Simulation summary

Sr4P3 in #220 by r2SCAN+rVV10 -> electrons per atom (filled shells, P 3p) 4.8, band centre from the Fermi level (filled shells, P 3p) -0.87 eV
TiKIO6 in #149 by r2SCAN -> mean Bader charge (K) 0.90 e, mean Bader charge (Ti) 2.35 e, mean Bader charge (I) 3.63 e, mean Bader charge (O) -1.15 e
GaAgLiF5 in #15 by r2SCAN + spin-orbit coupling -> valence spin splitting 0.00 meV, valence spin splitting coefficient α 0.00 eV Å, conduction spin splitting 0.00 meV, conduction spin splitting coefficient α 0.00 eV Å
La2Pt3 in Fdd2 by r2SCAN -> interband ε2 (3 eV) 15, interband ε2 (5 eV) 10
CoCrSi in #62 by r2SCAN -> electron effective mass 4.00 electron masses
NbScMg2O6 in #146 by r2SCAN -> electron effective mass 4.00 electron masses
In2Ir2B in #71 by r2SCAN -> volume 15.9 Å³ per atom
Pt2Li5Si in #115 by r2SCAN -> width of hyperbolic range 0.00 eV, mean interband ε2 from 800 to 2500 nm 41
TiCrAl6 in P4/mmm by r2SCAN -> magnetic moment 0.41 μB per atom
In2Pd3Sr in #194 by r2SCAN -> field gradient Vzz (Sr) -3.50 ×10²¹ V/m², field gradient's asymmetry (Sr) 0.00, quadrupole coupling size (Sr) 25.8 MHz, highest NQR line (Sr) 4.30 MHz, field gradient Vzz (In) 10.1 ×10²¹ V/m², field gradient's asymmetry (In) 0.00
ZnSrS2 in #62 by r2SCAN -> mean Bader charge (Sr) 1.55 e, mean Bader charge (Zn) 0.93 e, mean Bader charge (S) -1.24 e
Zn6Ag2Mg in #71 by r2SCAN -> mean Bader basin volume (Mg) 6.3 Å³, mean Bader basin volume (Ag) 18.0 Å³, mean Bader basin volume (Zn) 16.8 Å³
GaCdCsF6 in #74 by r2SCAN -> distance to the next valence band 0.44 eV
Co2Ta3Zr in #42 by r2SCAN -> states at the Fermi level per eV per atom of its element (Zr 4d) 0.77, states at the Fermi level per eV per atom of its element (Ta 5d) 0.82, states at the Fermi level per eV per atom of its element (Co 3d) 0.65
NiLuF6 in #12 by r2SCAN+U -> magnetic moment 0.12 μB per atom
In2YLiCl6 in #14 by r2SCAN+rVV10 -> field gradient Vzz (In) 1.60 ×10²¹ V/m², field gradient's asymmetry (In) 0.75, quadrupole coupling size (In) 29.9 MHz, highest NQR line (In) 4.74 MHz
NbPuCsO6 in #74 by r2SCAN+U -> sizes of spin moments (with spin-orbit coupling, Pu) 1.96 μB
Sm3CeN4 in #65 by r2SCAN -> net moment without the 4f moments of Sm 0.00 μB per formula unit
YAgAl3 in I-4m2 by r2SCAN -> mean interband ε2 from 800 to 2500 nm 26
InNb4C2O in #187 by r2SCAN -> states at the Fermi level per eV per atom of its element (Nb 4d) 0.54, states at the Fermi level per eV per atom of its element (In 5s) 0.053, states at the Fermi level per eV per atom of its element (In 5p) 0.18, states at the Fermi level per eV per atom of its element (C 2p) 0.081, states at the Fermi level per eV per atom of its element (O 2p) 0.098
IrSc2Si2 in #127 by r2SCAN -> interband ε2 (3 eV) 17, interband ε2 (5 eV) 9.6
VRuRh6 in P4/mmm by r2SCAN -> interband ε2 (3 eV) 19, interband ε2 (5 eV) 4.8
ZrTi2Pd4P4 in Pm by r2SCAN -> formation energy -0.96 eV per atom
Pd9ZrY2 in #123 by r2SCAN -> formation energy -0.88 eV per atom